First-principles data

UMoC₂ (Pnma), (0 0 1)-oriented surface, 16.5 Å thick film by rVV10 (remark: doubtful: it includes the strain energy of another functional's geometry) -> surface energy per unit area 3.17 J m⁻²
Li2BeSiTe4 (I-4), Zn substituting for Li (site 1 of 2), 1 in 8 by DFT-r2SCAN -> a 6.229 angstrom, lattice constant c 11.30 angstrom, doped-site bond distance d_avg, averaged over the 4 nearest neighbours 2.694 angstrom, per-atom volume change ΔV/V0 -0.492 %